Calculated properties

At the ωB97X-D3(BJ) level, the SiH2Cl2 + AlH3 → SiH3Cl + AlH2Cl TS (ligand exchange, gas phase) (reaction path with 2S+1 = 1) shows a Si-Cl distance (breaking bond) of 2.40 Å, a Si-Cl Mayer bond order (breaking bond) of 0.58, a Al-H distance (breaking bond) of 1.70 Å, a Al-H Mayer bond order (breaking bond) of 0.40, a Si-H distance (forming bond) of 1.65 Å and a Si-H Mayer bond order (forming bond) of 0.52. At the PBEsol on HSE06 geometries level, a substitutional Al impurity at the Zr site in baddeleyite (zirconium oxide) (charge +1, spin 1, about C1 symmetry, nucleus: Zr with 7 O at 2.03 to 2.28 Å, 2.28 Å from the atom with the most spin) (remark: a lower, rearranged state exists) shows a quadrupole coupling eQVzz/h of ⁹¹Zr of -42.6 MHz and a net spin on the atom (in its Voronoi cell) of -0.019 electrons. At the r2SCAN+rVV10 level, the polar Pca2₁ phase of ZrO2 with 12.5 cat.% Y and compensating vacancies on 3.12% of O sites, the Y filling adjacent cation planes perpendicular to b in turn (no applied stress or strain, modeled with a Zr28Y4O62 cell) (remark: the polar phase is strongly distorted) shows an effective coordination number of Y of 6.9, a mean bond length of Y of 2.287 Å, an effective coordination number of Zr of 6.5, a mean bond length of Zr of 2.141 Å, an effective coordination number of O of 3.4 and a mean bond length of O of 2.154 Å. According to r2SCAN ΔSCF on r2SCAN+rVV10 geometries, a Cl atom (in Cl3Sn; bonded to Sn, and to Al of the surface; one of 3 alike) of reacted SnCl4 (split into Cl3Sn (on Al and O) and Cl (on Al)) on clean α-Al2O3(0001) slab (adsorbed at a surface density of 0.73 × 10¹⁴ per cm²) (remark: not checked against measurements; other products may be lower; less sure, as electrons probably drifted into a level that the hole pulls down) has a core-level Cl 2p3/2 binding-energy shift (relative to Cl bonded to Sn in gaseous SnCl4) of -0.51 eV and a final-state (screening) part of the Cl 2p3/2 shift (relative to Cl bonded to Sn in gaseous SnCl4) of -1.08 eV. According to r2SCAN+rVV10, MeOH adsorbed on TiN(111), with a full layer of O in the places of the next N, and H on one O in three (molecular adsorbate, areal density 1.08 nm⁻²) (remark: an idealized termination) has a deformation energy of the surface of 0.11 eV, a deformation energy of the adsorbate of 0.01 eV, an interaction energy of the deformed adsorbate and surface of -0.83 eV, a nonlocal dispersion term of the adsorption energy of -0.17 eV, a zero-point energy change on adsorption of 0.06 eV and a highest harmonic wavenumber of the adsorbate of 3476 cm-1. According to r2SCAN+rVV10//rev-vdW-DF2, an adlayer of CHC on Si-terminated tetragonal WSi2(112) (1.24 nm² cell) (remark: not checked against measurements; the surface itself rearranges) has a mean formation energy per adsorbate (0.8 per nm², against CH4(g) and H2(g)) of 2.58 eV, a mean formation energy per adsorbate (1.6 per nm², against CH4(g) and H2(g)) of 2.65 eV, a mean formation energy per adsorbate (4.8 per nm², against CH4(g) and H2(g)) of 3.22 eV, a mean formation energy per adsorbate (6.4 per nm², against CH4(g) and H2(g)) of 3.26 eV, a mean formation energy per adsorbate (8.0 per nm², against CH4(g) and H2(g)) of 3.42 eV and a mean formation energy per adsorbate (8.8 per nm², against CH4(g) and H2(g)) of 3.53 eV. According to PBE0-D3(BJ)//ωB97X-D3(BJ), the gas-phase dissociative electron attachment e⁻ + GaH2(OiPr) → GaH2⁻ + OiPr (remark: not checked against measurements) has a thermochemical threshold energy at 0 K of 2.77 eV. According to r2SCAN with HSE06 band edges, a substitutional Zn impurity at the Ca site in fluorite calcium difluoride (remark: a further charge may be stable) has a highest stable charge of 0.00 e and a lowest stable charge of -2 e. According to binary-encounter-Bethe (BEB) theory on Hartree-Fock orbitals with an ωB97M-V threshold, gaseous AsFCl (name: chlorofluoroarsenic) (remark: not checked against measurements) has an electron-impact ionization rate coefficient (Maxwellian electrons, kT = 2 eV) of 2e-16 m³/s, an electron-impact ionization rate coefficient (Maxwellian electrons, kT = 3 eV) of 1.5e-15 m³/s, an electron-impact ionization rate coefficient (Maxwellian electrons, kT = 5 eV) of 9.5e-15 m³/s and an electron-impact ionization rate coefficient (Maxwellian electrons, kT = 10 eV) of 4.9e-14 m³/s. At the HSE06 (partly with r2SCAN force constants) + T-matrix and Boltzmann transport level, a substitutional vanadium impurity at the Al site in wurtzite aluminium nitride in P63mc, No. 186 (charge state 0, 2 unpaired spins, isotropic average) (remark: the same calculation in r2SCAN missed its lab check; leaves out scattering by the defect's spin or reorientation) shows a lattice thermal conductivity at 300 K (1e17 defects/cm³) of 340 W/(m K), a lattice thermal conductivity at 300 K (1e18 defects/cm³) of 335 W/(m K), a lattice thermal conductivity at 300 K (1e19 defects/cm³) of 301 W/(m K), a lattice thermal conductivity at 300 K (1e20 defects/cm³) of 195 W/(m K) and a lattice thermal conductivity at 300 K (1e21 defects/cm³) of 81.6 W/(m K). According to r2SCAN on r2SCAN+rVV10 geometries, an N atom (in C2H6N; bonded to 2 C, and to Si of the surface) of reacted Sn(NMe2)4 (split into C4H12N2Sn (with no bond to the surface), C2H6N (on Si) and C3H9N (with CH3 from the slab, with no bond to the surface)) on trimethylsilylated α-cristobalite SiO2(101) (2.4 OSiMe3/nm², 2.4 OH/nm²) (adsorbed at a surface density of 0.61 × 10¹⁴ per cm²) (remark: one of several forms of this termination; other products may be lower) has a Bader charge of N (ground state) of -1.52 e, a Bader charge of N (with the core hole, counting its charge) of -1.33 e and an adsorbate's gain of Bader electrons with the core hole (which overstates the charge transfer) of 0.21. At the CCSD(T)//ωB97X-D3(BJ) level, the electron-impact fragmentation of CF3CHF gas into a rearranged CF3CH⁺ cation and the atomic anion F⁻ (parent molecule: 1,2,2,2-tetrafluoroethyl radical) (remark: not checked against measurements) shows a thermochemical threshold energy at 0 K of 9.58 eV. At the ωB97X-D3(BJ) level, gaseous CoMe⁺ (quartet, cation of: methylcobalt) shows a Hirshfeld charge on the Co atom of 0.89 e, a Hirshfeld charge on the methyl ligand of 0.11 e, a Hirshfeld spin population on the Co atom of 2.78 and a Hirshfeld spin population on the methyl ligand of 0.22. According to ωB97M-V//ωB97X-D3(BJ), RuHF2⁻ formation by gas-phase elimination of atomic F from RuHF3⁻ (remark: not checked against measurements) has a dissociation energy at 0 K of 4.32 eV. According to DD-RSH-CAM, a substitutional Si impurity at the Zn site in wurtzite zinc(II) oxide has a distance from the Si atom to its nearest neighbour, O (charge +2) of 1.65 Å and a displacement of the Si atom from the lattice site (charge +2) of 0.01 Å. According to RPBE on rescaled r2SCAN geometries, a freestanding (110) thin film (t = 1.05 nm) of rhodium aluminide in Pm-3m, No. 221 (5 atomic layers thick, top surface covered by an ordered fluorine overlayer at 8 atoms nm⁻²) (remark: this method missed its lab check on elements' work functions) has a work function (mean of the top and bottom faces) of 4.87 eV. At the DD-RSH-CAM level, Cl on N's site in BN in F-43m shows a distance from the Cl atom to its nearest neighbour, B (charge +2) of 1.86 Å, a displacement of the Cl atom from the lattice site (charge +2) of 0.00 Å, a distance from the Cl atom to its nearest neighbour, B (charge +1) of 1.83 Å, a displacement of the Cl atom from the lattice site (charge +1) of 0.01 Å, a distance from the Cl atom to its nearest neighbour, B (charge 0) of 1.83 Å and a displacement of the Cl atom from the lattice site (charge 0) of 0.03 Å. At the r²SCAN level, an O atom (bonded to 1 In, 1 Ga and 2 Zn; 2.64 Å from the defect) at an O vacancy holding one H (charge -1; as H on metal; the missing O was bonded to 2 Ga and 2 Zn; nearest metals Zn at 1.3 Å, Zn at 1.6 Å, Ga at 2.3 Å, In at 2.8 Å and Ga at 3.2 Å) in amorphous InGaZnO4 generated with a cooling rate of 3 K/ps (remark: not checked against measurements; a learned potential made the glass; it may ionize in a larger cell; metals trap two of the electrons, and in HSE06 such forms are almost never as stable as charge +1; without the cell's charged background, about 0.2 eV higher per unit of positive charge; with the core hole its sign may differ) shows an initial-state O 1s binding-energy shift (relative to its element's mean in the defect-free film) of 0.05 eV and an initial-state O 1s binding-energy shift (relative to the same atom without the defect) of -0.11 eV. According to scalar-relativistic r2SCAN, the isolated neutral Si–Cu diatomic system (most stable electronic state found) has an energy of the next electron configuration found above the lowest (1.4 Å apart) of 0.21 eV, an energy of the next electron configuration found above the lowest (1.5 Å apart) of 0.02 eV, an energy of the next electron configuration found above the lowest (1.6 Å apart) of 0.21 eV, an energy of the next electron configuration found above the lowest (1.8 Å apart) of 0.49 eV and an energy of the next electron configuration found above the lowest (2 Å apart) of 0.64 eV. According to ωB97M(2)//PBE0-D3(BJ), the gas-phase reaction SiH2(NMe2)2 + H2O → SiH(NMe2)2(OH) + H2 (remark: not checked against measurements; the barrier from the reactants' complex may be much higher) has an activation enthalpy at 298 K (one step, from separated reactants) of 121.8 kJ/mol. At the PBE0-D3(BJ)//ωB97X-D3(BJ) level, the splitting of a free IrOBr4 molecule into neutral IrBr4 and O fragments (remark: not checked against measurements; a ground state's spin is unsure) shows a bond dissociation energy at 0 K of 3.02 eV. At the HSE06 level, interstitial Na in beta-Si3N4 in P63/m (remark: a lower state may be missing; a further charge may be stable; this method missed its lab check) shows a highest stable charge of 1 e and a lowest stable charge of 0.00 e. According to r²SCAN, a Ga atom (bonded to 4 O; to 5 O without the defect; 2.52 Å from the defect) at an O vacancy (charge +2; the missing O was bonded to 1 In, 1 Ga and 2 Zn; nearest metals Zn at 2.1 Å, Zn at 2.2 Å, In at 2.4 Å, Ga at 2.5 Å and In at 3.0 Å) in amorphous phase of In-Ga-Zn-O with 2:1:3 cation stoichiometry (remark: such values missed their lab check; a learned potential made the glass) has a quadrupole coupling C_Q of ⁷¹Ga of -31.0 MHz and a field-gradient asymmetry η of 0.65. At the LDA level, rutile TiO2 with 1 Y for Ti and 1 P for Ti in 8 formula units (lowest arrangement found, stress-free, space group P1, the ideal rutile cell's axes a ≤ b) (remark: not checked against measurements; undoped rutile TiO2 comes out much too soft; includes local shifts around the defects) shows a mean polar displacement of Ti along a of 0.061 Å, a mean polar displacement of Ti along b of 0.012 Å and a mean polar displacement of Ti along c of 0.099 Å.